First-principles data

- AuInSSe in I212121, orthorhombic: DFT-r2SCAN (remark: doubtful) long-wavelength refractive index (mean over directions) 2.838
- Sc6InN7 in R-3, rhombohedral: DFT-PBEsol long-wavelength refractive index (mean over directions) 3.212
- CaLaNS in R3m, rhombohedral: DFT-PBEsol long-wavelength refractive index (mean over directions) 2.660
- ScSbO4 in Cmmm, orthorhombic: DFT-PBEsol long-wavelength refractive index (mean over directions) 2.134